Simulation summary

We ran HSE06 hybrid DFT on corundum-type Mg$_4$Ta$_2$O$_9$ in P-3c1 (temperature: 300) and found that its lattice contribution to the thermal conductivity at room temperature, maximum over all directions (Boltzmann transport, HSE06) is 8.01 W/mK, its average isotopically pure lattice thermal conductivity at room temperature (BTE, HSE06) is 7.33 W/mK, its HSE06-BTE ratio of four-phonon to total scattering for heat-conducting modes at room temperature is 4.4 %, its thermal-conductivity-weighted median phonon mean free path at room temperature from HSE06 BTE calculations is 58.5 nm, its lattice contribution to the a-axis thermal conductivity at room temperature (HSE06 + BTE) is 6.92 W/mK and its b-axis lattice thermal conductivity at room temperature (HSE06, phonon BTE) is 6.92 W/mK.
We ran HSE06 hybrid DFT on EuTa$_2$WS$_6$ in Amm2 (temperature: 300) (remark: without scattering by spins) and found that its lattice contribution to the thermal conductivity at room temperature, maximum over all directions (Boltzmann transport, HSE06) is 12.49 W/mK, its average isotopically pure lattice thermal conductivity at room temperature (BTE, HSE06) is 8.64 W/mK, its lattice contribution to the a-axis thermal conductivity at room temperature (HSE06 + BTE) is 2.01 W/mK, its b-axis lattice thermal conductivity at room temperature (HSE06, phonon BTE) is 10.89 W/mK and its phonon thermal conductivity along c at room temperature from Boltzmann transport calculations with the HSE06 hybrid functional is 12.49 W/mK.
We ran HSE06 hybrid DFT on HfSnO4 in Cmmm (temperature: 300) and found that its lattice contribution to the thermal conductivity at room temperature, maximum over all directions (Boltzmann transport, HSE06) is 47.79 W/mK, its average isotopically pure lattice thermal conductivity at room temperature (BTE, HSE06) is 34.29 W/mK, its HSE06-BTE ratio of four-phonon to total scattering for heat-conducting modes at room temperature is 3.6 %, its thermal-conductivity-weighted median phonon mean free path at room temperature from HSE06 BTE calculations is 77.6 nm, its lattice contribution to the a-axis thermal conductivity at room temperature (HSE06 + BTE) is 25.49 W/mK and its b-axis lattice thermal conductivity at room temperature (HSE06, phonon BTE) is 27.69 W/mK.
When Ba$_2$LaTaO$_6$ in P2$_1$/c (temperature: 300) is calculated with HSE06 hybrid DFT, the lattice contribution to the thermal conductivity at room temperature, maximum over all directions (Boltzmann transport, HSE06) is 1.15 W/mK, the average isotopically pure lattice thermal conductivity at room temperature (BTE, HSE06) is 1.13 W/mK, the HSE06-BTE ratio of four-phonon to total scattering for heat-conducting modes at room temperature is 21.3 %, the thermal-conductivity-weighted median phonon mean free path at room temperature from HSE06 BTE calculations is 1.5 nm, the lattice contribution to the a-axis thermal conductivity at room temperature (HSE06 + BTE) is 1.15 W/mK and the b-axis lattice thermal conductivity at room temperature (HSE06, phonon BTE) is 1.15 W/mK.
When Mg$_2$BeS$_3$ in Imm2 (temperature: 300) is calculated with HSE06 hybrid DFT, the lattice contribution to the thermal conductivity at room temperature, maximum over all directions (Boltzmann transport, HSE06) is 22.65 W/mK, the average isotopically pure lattice thermal conductivity at room temperature (BTE, HSE06) is 21.97 W/mK, the HSE06-BTE ratio of four-phonon to total scattering for heat-conducting modes at room temperature is 6.7 %, the thermal-conductivity-weighted median phonon mean free path at room temperature from HSE06 BTE calculations is 64.4 nm, the lattice contribution to the a-axis thermal conductivity at room temperature (HSE06 + BTE) is 20.83 W/mK and the b-axis lattice thermal conductivity at room temperature (HSE06, phonon BTE) is 22.65 W/mK.
When NaLiMgSiS$_4$ in Pc (temperature: 300) is calculated with HSE06 hybrid DFT, the lattice contribution to the thermal conductivity at room temperature, maximum over all directions (Boltzmann transport, HSE06) is 3.88 W/mK, the average isotopically pure lattice thermal conductivity at room temperature (BTE, HSE06) is 3.01 W/mK, the HSE06-BTE ratio of four-phonon to total scattering for heat-conducting modes at room temperature is 15.0 %, the thermal-conductivity-weighted median phonon mean free path at room temperature from HSE06 BTE calculations is 64.6 nm, the lattice contribution to the a-axis thermal conductivity at room temperature (HSE06 + BTE) is 2.69 W/mK and the b-axis lattice thermal conductivity at room temperature (HSE06, phonon BTE) is 2.41 W/mK.
When Mg$_3$VO$_4$ in Cmmm (temperature: 300, grain: 20) is calculated with HSE06 hybrid DFT (remark: without scattering by spins), the lattice contribution to the thermal conductivity at room temperature, maximum over all directions (Boltzmann transport, HSE06) is 33.86 W/mK, the average isotopically pure lattice thermal conductivity at room temperature (BTE, HSE06) is 31.68 W/mK, the lattice contribution to the a-axis thermal conductivity at room temperature (HSE06 + BTE) is 26.79 W/mK, the b-axis lattice thermal conductivity at room temperature (HSE06, phonon BTE) is 29.68 W/mK and the phonon thermal conductivity along c at room temperature from Boltzmann transport calculations with the HSE06 hybrid functional is 33.86 W/mK.
We ran HSE06 hybrid DFT on Mg$_3$NiO$_4$ in Pm-3m (temperature: 300, grain: 20) (remark: without scattering by spins) and found that its lattice contribution to the thermal conductivity at room temperature, maximum over all directions (Boltzmann transport, HSE06) is 38.85 W/mK, its average isotopically pure lattice thermal conductivity at room temperature (BTE, HSE06) is 40.86 W/mK, its lattice contribution to the a-axis thermal conductivity at room temperature (HSE06 + BTE) is 38.85 W/mK, its b-axis lattice thermal conductivity at room temperature (HSE06, phonon BTE) is 38.85 W/mK and its phonon thermal conductivity along c at room temperature from Boltzmann transport calculations with the HSE06 hybrid functional is 38.85 W/mK.